decomposition of adsorbed SiH₃SiH₂ to adsorbed SiH₃ and adsorbed SiH₂ on the Ru(0001) surface by harmonic transition-state theory on rev-vdW-DF2 (remark: this method missed its lab check on barriers; an adsorbate has partly split) => log10 of the forward rate constant in s⁻¹ (200 °C) 9.6, log10 of the forward rate constant in s⁻¹ (300 °C) 10.1, log10 of the forward rate constant in s⁻¹ (400 °C) 10.5
amorphous indium gallium zinc oxide with an atomic ratio of In:Ga:Zn = 4:2:3, In atom (with a share of the trapped electrons; neighbours O at 2.11, 2.19, 2.21 and 2.26 Å; nearest metal In at 2.83 Å; 3.32 Å from the defect) at interstitial H (charge -1; as a hydroxyl; nearest metals Ga at 2.4 Å, Zn at 2.6 Å, Zn at 2.8 Å, In at 2.9 Å and Ga at 3.0 Å) by r²SCAN (remark: such values missed their lab check, which had only other elements; a learned potential made the glass; metals trap two of the electrons, and in HSE06 such forms are almost never as stable as charge +1) => quadrupole coupling C_Q of ¹¹⁵In -318 MHz, field-gradient asymmetry η 0.59
adsorbate-free Ir (111) facet, Cl atom (bonded to Si, and to Ir of the surface; Cl-Si 2.18 Å, Cl-surface Ir 2.49 Å) of intact adsorbed SiHCl3, adsorbed at an areal density of 0.98/nm² by r²SCAN+rVV10 (remark: partly dissociated, with a bond stretched by over 18%; at best metastable, as a reacted form is lower) => height above the adsorbate-free surface's top heavy atom 2.5 Å
aluminium in Fm3̄m, brittle cleavage along a (111) sheet of Mg solutes occupying Al lattice sites, 3.63 Mg atoms/nm² (1 per 4 primitive surface cells), charge-neutral supercell, cleaved between atomic layers 2.30 Å apart by PBEsol on rescaled r²SCAN geometries (remark: not checked against measurements) => change in the rigid work of separation per Mg atom (from the pure crystal's) -0.23 eV, peak traction (in rigid separation, estimated at r2SCAN's peak opening) 11.4 GPa, relative change in the peak traction (from the pure crystal's, estimated at r2SCAN's peak opening) -6.4 %
addition WOF₄(g) + NH₃(g) → W(NH₂)(OH)F₄(g) by ωB97M-V//ωB97X-D3(BJ) (ωB97X-V for some structures) => Eckart tunneling factor at the highest transition state (100 °C) 1.9, Eckart tunneling factor at the highest transition state (200 °C) 1.5, Eckart tunneling factor at the highest transition state (300 °C) 1.3, Eckart tunneling factor at the highest transition state (400 °C) 1.2
α-In₂Se₃-structured Ga₂S₃ single layer, at +2% biaxial strain, in a form with sixfold metals and the middle anion centred (AbCaB), on the polar form's lattice by GGA-PBEsol (remark: not checked against measurements) => energy relative to the polar form 429.85 meV per 5-atom cell
the first transition state in the aqueous oxidation of the Si-Si bond of Si(OH)3-SiH3 (a cluster model of silicon) by HO2⁻, no further explicit waters, etchant at 1 mol/L, multistep oxidation; at this point: Si-O forms and H transfer by B3LYP-D4/C-PCM => Si-Si distance (bond to the leaving group) 2.331 Å, magnitude of the imaginary frequency 50 cm-1, Si-O distance (forming bond) 2.667 Å, angle between the forming bond and the bond to the leaving group 71 degrees
(2×1)-reconstructed Ge(100) with each dimer atom capped by a single H compared with amorphous SiO₂ bearing 4.1 OH/nm², initial uptake of SiH3Cl with no inhibitor, precursor pressure of 10 Pa by transition-state theory on r²SCAN+rVV10 (no better than guessing on published processes) (remark: this method missed its lab check on sticking probabilities; first steps on ideal surfaces, not a film's selectivity; one patch of a glass that a learned potential made; the slab has a lower form; this approach missed its lab check on selectivity) => log10 of the uptake rate on H-terminated Ge over that on SiO2 (400 °C) -5.7, log10 of the uptake rate on H-terminated Ge over that on SiO2 (500 °C) -4.7, log10 of the uptake rate on H-terminated Ge over that on SiO2 (600 °C) -4.0
alpha-TeO2 in P41212, Al on Te's site by r²SCAN => Bader charge of the Al atom (defect charge -1) 2.59 e, Bader charge of the Al atom (defect charge -3) 2.60 e
InGaZnO₄ (amorphous, 6.9 surface OH per nm²), surface O atom (bonded to Ga, and to Si of the adsorbate; 0.3 Å below the adsorbate-free surface's top heavy atom; one of 2 alike) beside the adsorbed product of the step O-H* + O-SiH3* → (O)2SiH2* + H2 (earlier: SiH3(NiPr2) binds at O-H and loses NiPr2 as HNiPr2), adsorbed at an areal density of 0.86/nm² by HSE06 ΔSCF on r²SCAN+rVV10 geometries (remark: its lab check passed, but had no case like this; one small patch, and a learned potential made the glass; the surface is metastable, as it has a lower form; the product may have lower forms) => core-level O 1s binding energy (from the vacuum level of the adsorbate-free surface, calibrated to one measured line) 535.72 eV, core-level O 1s binding-energy shift (relative to the substrate's own line) 1.18 eV
gaseous WO2(NH2), name: amidodioxotungsten by ωB97M-V//ωB97X-D3(BJ) (remark: not checked against measurements) => vertical ionization energy 9.32 eV, adiabatic ionization energy 8.76 eV, vertical electron affinity 1.75 eV, adiabatic electron affinity 1.89 eV, anion vertical detachment energy 1.99 eV
gaseous RhCl(OH), name: chloro(hydroxo)rhodium by B2GP-PLYP-D3(BJ)//ωB97X-D3(BJ) (remark: not checked against measurements) => vertical ionization energy 9.93 eV, adiabatic ionization energy 9.58 eV, vertical electron affinity 2.54 eV, adiabatic electron affinity 2.68 eV, anion vertical detachment energy 2.92 eV
gas-phase reaction Hf(N(CH3)2)3Cp + SiH3OH → Hf(N(CH3)2)2(OSiH3)Cp + HN(CH3)2, second reactant: a molecular model of a lone silanol, in its smallest model; surface modeled: silica by transition-state theory with Eckart tunneling on r²SCAN-D4//ωB97X-D3(BJ) (remark: not checked against measurements; overstated, as the saddle lies below the reactants) => log10 of the rate constant in cm³ molecule⁻¹ s⁻¹ (100 °C, high-pressure limit) -12.8, log10 of the rate constant in cm³ molecule⁻¹ s⁻¹ (200 °C, high-pressure limit) -13.5, log10 of the rate constant in cm³ molecule⁻¹ s⁻¹ (300 °C, high-pressure limit) -13.9, log10 of the rate constant in cm³ molecule⁻¹ s⁻¹ (400 °C, high-pressure limit) -14.2
amorphous indium gallium zinc oxide with an atomic ratio of In:Ga:Zn = 1:4:1, O atom (neighbours Ga at 1.90 Å (which has 4 O), In at 2.15 Å (5 O), In at 2.15 Å (4 O), Zn at 2.21 Å (5 O); 2.62 Å from the defect) at an O vacancy (charge +1; the missing O was bonded to 1 In and 2 Ga; nearest metals In at 1.4 Å, Ga at 1.8 Å, Ga at 3.2 Å, Ga at 3.3 Å and Ga at 3.4 Å) by LAK on r²SCAN geometries (remark: a learned potential made the glass; this form is never the stable one in HSE06) => net s spin on the atom (in its PAW sphere) 0.005 electrons, net p spin on the atom (in its PAW sphere) 0.059 electrons
the gas-phase ligand exchange MoOF4 + AlH3 → MoH(O)F3 + AlH2F by PW6B95-D3(BJ)//ωB97X-D3(BJ) (remark: not checked against measurements) => transition-state enthalpy at 298 K (relative to the separated reactants, singlet path, step 2 of 2) -122.3 kJ/mol
interstitial F at the (112)[1-10] symmetric tilt grain boundary in C11b MoSi2, areal solute density 1.22 atoms/nm² by r²SCAN + Landauer transport (remark: this method missed its lab check on pure metals' clean boundaries; may not be converged; sensitive to the cell, as the crystal has few channels) => specific resistance added to the clean boundary's -5.8 fΩ m², specific resistance 9.00 fΩ m², mean electron reflection probability 53.9 %, Landauer conductance per area 0.05991 ×10¹⁵ S/m²
adsorbate-free Cu (111) facet, C atom (bonded to 3 H and N; one of 2 alike) of intact adsorbed SiMe3(NMe2), adsorbed at an areal density of 1.14/nm² by RPBE ΔSCF on r²SCAN+rVV10 geometries (remark: its lab check passed, but had no case like this) => core-level C 1s binding energy (from the Fermi level, calibrated to one measured line) 285.56 eV
bare cubic TaN(100), distorted, Mo(CO)6 adsorbed, 1.54 nm² supercell, gas pressure 10 Pa by transition-state theory on r²SCAN+rVV10 (remark: not checked against measurements; a structure isn't fully relaxed; the ideal slab's distortion is peculiar to this cell) => log10 of the equilibrium fractional coverage by the intact molecule, ignoring reactions (250 °C) 0.0
amorphous indium gallium zinc oxide with an atomic ratio of In:Ga:Zn = 3:1:2, Zn atom (bonded to 4 O at 1.94 to 2.02 Å), non-defective cell, melt-quench realization 5 by r²SCAN (remark: such values missed their lab check; a learned potential made the glass) => quadrupole coupling C_Q of ⁶⁷Zn 24.2 MHz, field-gradient asymmetry η 0.85
N₂/Ge(100) adsorption system, bare p(2×2) substrate with buckled dimers, molecular adsorbate, areal density 0.78 nm⁻² by rev-vdW-DF2//r²SCAN+rVV10 (remark: the same calculation in r2SCAN+rVV10 missed its lab check) => adsorption energy (negative if bound) -0.13 eV
gas-phase fragmentation of WOF⁺ to O⁺ and neutral WF by ωB97M-V//ωB97X-D3(BJ) (remark: not checked against measurements) => dissociation energy at 0 K 12.63 eV
gas-phase dissociation P(NMe2)2⁻ → P(NMe2) + NMe2⁻ by ωB97M-V//ωB97X-D3(BJ) (remark: not checked against measurements) => dissociation energy at 0 K 2.86 eV
sphalerite-structure Al₀.₆₇Sc₀.₃₃N:(Mg,Hf) with 2.08 at.% Mg and 2.08 at.% Hf relative to all cations, 0 GPa, Al₃₀Sc₁₆HfMgN₄₈ quasirandom supercell, single configuration by HSE06 on r²SCAN+rVV10 geometries (remark: not checked against measurements) => energy relative to the wurtzite phase 121.0 meV per formula unit
isolated Ar⁰–Rh⁰ atom pair, lowest-lying state found, classical elastic scattering, repulsive part of the interaction, vs. relative kinetic energy by scalar-relativistic r²SCAN (remark: not checked against measurements) => momentum-transfer cross section (at 100 eV) 3.84 Å², momentum-transfer cross section (at 300 eV) 2.38 Å², momentum-transfer cross section (at 1000 eV) 1.29 Å², momentum-transfer cross section (at 3000 eV) 0.629 Å²